DFT results

crystal  case  theory  remark  result
clean Si(001)-(2×1) apart from the reaction site  reaction Ga(CH3)2* → GaCH3* + CH3* (decomposition of an adsorbed fragment; the group's CH3 moves to a surface Si atom that is three or more bonds from its site, and its Ga atom bonds to a surface Si atom that is two bonds from its site) at the two atoms of one dimer (Si-Ga(CH3)2 and Si-CH3), 2.36 nm² slab cell  transition-state theory on RPBE//r²SCAN+rVV10  r2SCAN+rVV10 missed its lab check on barriers; a state with two lone dangling bonds may have a lower, spin-polarized form  log₁₀ of the first-order rate constant for barrier crossing at 400 °C, in s⁻¹ 8.4; log₁₀ of the first-order rate constant for barrier crossing at 600 °C, in s⁻¹ 9.2; log₁₀ of the first-order rate constant for barrier crossing at 800 °C, in s⁻¹ 9.7; log₁₀ of the first-order rate constant for barrier crossing at 1000 °C, in s⁻¹ 10.0
otherwise clean 2×1 surface of fully strained Si0.5Ge0.5(001) on Si, in-plane strain −2.0%  reaction BH2* → BH* + H* (decomposition of an adsorbed fragment; the group's H moves to a surface Si atom that is three or more bonds from its site, and its B atom bonds to a surface Si atom that is two bonds from its site) at the two atoms of one dimer (Si-BH2 and Si-H), 2.36 nm² slab cell  transition-state theory on r²SCAN+rVV10  this method missed its lab check on barriers; a state with two lone dangling bonds may have a lower, spin-polarized form; one random arrangement of the alloy; the surface rearranged as it relaxed  log₁₀ of the first-order rate constant for barrier crossing at 400 °C, in s⁻¹ -2.3; log₁₀ of the first-order rate constant for barrier crossing at 600 °C, in s⁻¹ 1.4; log₁₀ of the first-order rate constant for barrier crossing at 800 °C, in s⁻¹ 3.7; log₁₀ of the first-order rate constant for barrier crossing at 1000 °C, in s⁻¹ 5.3
α-cristobalite SiO2(101) with 4.9 F per nm²  etch step (*O)2SiF2 + HF(g) + H2O(g) → (*O)SiF3 + *OH + H2O(g) (HF breaking the Si-O back bond, with H2O as the proton's relay; once the site has reacted with 1 HF), 1.63 nm² cell  transition-state theory on ωB97M-V//r²SCAN+rVV10 with a CCSD(T) cluster correction  r2SCAN+rVV10 missed its lab check on barriers  log10 k (k in s⁻¹) at 25 °C, starting from the adsorbed state -3.1; log10 k (k in s⁻¹) at 250 °C, starting from the adsorbed state 2.6; log10 k (k in s⁻¹) at 600 °C, starting from the adsorbed state 5.6
clean (0001) face of beta-Si3N4  etch step *NH + HBr(g) → Br (on 1 Si) + *NH-H (HBr splitting its H-Br bond; once the site has reacted with 1 HBr), periodic slab with a lateral area of 1.50 nm²  transition-state theory on HSE06-D3(BJ)//r²SCAN+rVV10  not checked against measurements; the surface is metastable, as it has a lower form  log₁₀ of the surface reaction rate constant k (s⁻¹) from the adsorbed state at 25 °C 11.7
CaF2(111) surface  ligand transfer F* + BCl3 → Cl* + BFCl2, which hands Cl to a top Ca atom (originally bonded to 7 F), lateral cell area of 1.52 nm²  transition-state theory on ωB97M-V//r²SCAN+rVV10  r2SCAN+rVV10 missed its lab check on barriers; a lower path may exist; the products lie above the transition state; the saddle may be that of another motion  log10 k (k in s⁻¹) at 150 °C, starting from the adsorbed state 8.6; log10 k (k in s⁻¹) at 250 °C, starting from the adsorbed state 9.3; log10 k (k in s⁻¹) at 350 °C, starting from the adsorbed state 9.8